{"compound": "unsupported (100) nanosheet comprising 6 cationic layers of orthorhombic Pca21-Hf0.5Zr0.5O2", "system": "polar axis c, Hf and Zr in alternate planes, 1×2 cell, bare, doped with 1 Sr for Hf and 1 O vacancy per 51 Å² cell, dopants in the second cation layer at the face with the lower vacuum level before doping", "method": "r2SCAN+rVV10", "remark": "not checked against measurements; includes a lasting rearrangement of the host", "average effective coordination number of Sr": 6.3, "avg. bond length (Sr) [Å]": 2.477, "average Bader charge of Sr [e]": 1.60, "minimum Sr–oxygen vacancy separation [Å]": 1.54, "change in bond vectors far from the dopant atoms (mean) [Å]": 0.03}
{"compound": "unsupported (100) nanosheet comprising 6 cationic layers of orthorhombic Pca21-ZrO2", "system": "polar axis ∥ c, uncapped, 1×2 cell, Zr-site Sr doping in the surface cation plane, 1 Sr and 1 O vacancy per 51 Å²", "method": "r2SCAN+rVV10", "remark": "not checked against measurements", "average effective coordination number of Sr": 4.6, "avg. bond length (Sr) [Å]": 2.501, "average Bader charge of Sr [e]": 1.64, "minimum Sr–oxygen vacancy separation [Å]": 2.38, "change in bond vectors far from the dopant atoms (mean) [Å]": 0.06}